1. YCoH6 in R-3m: r2SCAN modulus of elasticity in shear 56 GPa, Young's modulus 139 GPa
2. EuHg₂ in P6/mmm: r2SCAN modulus of elasticity in shear 16 GPa, Young's modulus 43 GPa